Computed values

Formula	Symmetry	Method	Incompressibility [GPa]
Ag4PdNiSn2	Pm, No. 6	SevenNet-0 (machine-learned potential)	95